| crystal | space group | case | theory | remark | result |
|---|---|---|---|---|---|
| wurtzite ZnS with Mg on 50% of the cation sites | - | stress-free, one quasi-random Zn24Mg24S48 cell | DFT (PBEsol) | not checked against measurements | longitudinal sound speed along c at open circuit 6.02 km/s |
| HfSiO4 | I41/amd | Ni on Hf's site, net spin 3 μB at charge +1 and 2 μB at charge 0 | r2SCAN meta-GGA | the spin is unsure | mass-weighted displacement ΔQ between the charge states (+1/0) 1.66 amu^½ Å; largest displacement of an atom between the charge states (+1/0) 0.10 Å |
| trivalent Si center back-bonded to two Si atoms and one O atom near the Si(001)/Al2O3 interface | - | 0.6 Å into the Si from interface 2, the lower (001) face of Si against Al2O3, total charge 0, reaction: Si• + HF → Si-F + H | r2SCAN+rVV10 | one path at one site in one model; the released atom ends up bonded, not free; an end point may not be fully relaxed; the path dips below its start; not checked against measurements | energy of the initial state relative to the neutral dangling bond alone and HF in the gas -0.41 eV |
| Si(100)-(2×1), with one H on each dimer atom | - | C atom (in C5H7CuO2; bonded to O and 2 C; one of 2 alike) of the adsorbed product of the step Si-H* + Cu(acac)2 → Si-Cu(acac)* + Hacac, coverage 0.85 per nm² | r2SCAN on r2SCAN+rVV10 geometries | the product may have lower forms; less sure, as electrons probably drifted into a level that the hole pulls down | Bader charge of C (with the core hole, counting its charge) -0.38 e; adsorbate's gain of Bader electrons with the core hole (which overstates the charge transfer) 0.28 |
| perovskite-phase CaTiO3 with Nd occupying 3 of the Ca sites and Al occupying 3 of the Ti sites in 8 formula units | - | one quasi-random cell, stress-free, space group P1, pseudocubic axes a ≤ b ≤ c | PBEsol on r2SCAN+rVV10 geometries | this method missed its lab check | optical permittivity along a 5.42; optical permittivity along b 5.49; optical permittivity along c 5.32 |
| clean Ru(0001) | - | band of the C-H stretch of CH2 bonded to C and three Ru (the lower in wavenumber of 2 such; one mode per cell) at the reacting site after the step ZnEt* → Zn* + Et* (earlier: ZnEt2 dissociates at its bond to Et), 1.0 nm² cell | DFT (PBEsol) | such values missed their lab check in r2SCAN+rVV10; the product may have lower forms | harmonic wavenumber 2185 cm-1 |
| transition state for diffusion of Si into the Al-terminated γ-TiAl(110) surface | - | indices of the four-atom cell, 1.5 Si atoms/nm², between its most stable site up to 2.15 Å deep and that 2.15 to 5 Å deep | rev-vdW-DF2 | the saddle leads to a state with a displaced host atom | height of Si above the clean surface's top atoms -4.13 Å; distance from Si to the nearest Al 2.27 Å; distance from Si to the nearest Ti 2.41 Å; Bader charge of Si -2.49 e |
| rhombohedral BaTiO3 | - | Ta_Ti | r2SCAN with HSE06 band edges | a further charge may be stable; this method missed its lab check | highest stable charge 1 e; lowest stable charge 0.00 e |
| bond-breaking step CH2C(C)CH* → CH2CC* + CH* on the Al/Cu-terminated (101) slab of θ-CuAl2 | - | - | harmonic transition-state theory on r2SCAN+rVV10//rev-vdW-DF2 | the same calculation in rev-vdW-DF2 missed its lab check on barriers | log10 of the forward rate constant in s⁻¹ (200 °C) -1.3; log10 of the forward rate constant in s⁻¹ (300 °C) 1.3; log10 of the forward rate constant in s⁻¹ (400 °C) 3.1; log10 of the backward rate constant in s⁻¹ (300 °C, per site at unit coverages) 6.6 |
| amorphous In-Ga oxide (In:Ga = 1:1) | - | In atom (bonded to 5 O; 2.70 Å from the defect) at interstitial H (charge -1; as a hydroxyl; nearest metals Ga at 2.4 Å, In at 2.7 Å, In at 2.8 Å, Ga at 3.0 Å and Ga at 3.1 Å) | LAK on r2SCAN geometries | such values missed their lab check, which had only other elements; a learned potential made the glass; it may ionize in a larger cell; metals trap two of the electrons, and in HSE06 such forms are almost never as stable as charge +1 | quadrupole coupling C_Q of ¹¹⁵In 251 MHz |
| gas-phase reaction CH3C(CH3)NCHCH2 → CH3C(CH3)N + CH2CH | - | - | a collision-limit estimate on r2SCAN-D4//PBE0-D3(BJ) with Lindemann falloff | not checked against measurements | log10 of an upper bound on the rate constant in s⁻¹ (300 °C, in 100 Pa of N2) -11.6 |
| single Ni adatom at a close-packed step on vicinal Cu(100) | - | - | r2SCAN+rVV10 | this method missed its lab check on metal adatoms | adsorption energy at the step's foot, from the free atom (negative if bound) -3.916 eV |
| fragmentation of surface-bound SiH3SiH into SiH3 and SiH adsorbates on ZrSi2(021) (Si as the terminating layer, unit cell edges c < a < b) | - | - | harmonic transition-state theory on optB88-vdW//rev-vdW-DF2 | the same calculation in rev-vdW-DF2 missed its lab check on barriers; the barrier may be far too high, as the path may not begin at the reactant's lowest pose; the path may not begin at the reactant's pose | log10 of the backward rate constant in s⁻¹ (300 °C, per site at unit coverages) 1.9 |
| clean Pt(111) | - | band of the Mo-O stretch of O bonded to Mo and Pt (one mode per cell) at the reacting site after the step MoO2Cl2 → MoO2Cl* + Cl*, 1.1 nm² cell | r2SCAN+rVV10 | such values missed their lab check in r2SCAN+rVV10; the product may have lower forms | harmonic wavenumber 798 cm-1 |
| prereaction complex for gas-phase formation of MoCl2F3 and HCl from MoCl3F2 and HF by protonolysis | - | doublet | ωB97X-D3(BJ) | - | H-Cl distance (bond that the reaction forms) 2.42 Å; H-Cl Mayer bond order (bond that the reaction forms) 0.06 |
| amorphous SiO2 surface with 4.1 OH groups per nm² | - | loss peak (mostly the O-H stretch of weakly hydrogen-bonded OH bonded to Si) in the infrared difference spectrum (after less before, reacting groups only, field normal to the surface, 20 cm-1 line width) of the step O-H* + O-HfI3* → (O)2HfI2* + HI (earlier: HfI4 binds at O-H and loses I as HI), 1.5 nm² cell | r2SCAN+rVV10 | such values missed their lab check in r2SCAN+rVV10; one small patch, and a learned potential made the glass; the product may have lower forms | harmonic wavenumber 3652 cm-1 |